First-principles data

According to r2SCAN, Ta3Mo3B2P (space group P-62m) (non-spin-polarized) has a mean atomic volume of 13.6 Å³ per atom.
At the r2SCAN level, ZrNiSi (space group P-62m) shows a modulus of rigidity of 79 GPa and a Young's modulus E of 204 GPa.
According to HSE06, Cs2BiGaBr6 (space group Fm-3m) has a computed minimum direct band gap of 1.19 eV.
At the r²SCAN+rVV10 level, KCuF4 (space group Pbcm) shows a formation energy per atom of -2.24 eV per atom.
According to r²SCAN+rVV10, MoTcCl7 (space group P1) has a computed minimum direct band gap of 0.90 eV.
At the r2SCAN level, CuF3 (space group Fd-3m) shows a largest altermagnetic splitting between spin-up and spin-down bands of 0.25 eV, a mean altermagnetic band splitting of 0.041 eV and a stabilization energy of the best altermagnetic state over the best non-altermagnetic state of 2.6 meV per magnetic atom.
According to PBE, SrCaRh (space group Pnma) has a mean atomic volume of 28.0 Å³ per atom.
At the r2SCAN level, Pt3Ge (space group I4/mcm) shows a formation energy per atom of -0.31 eV per atom.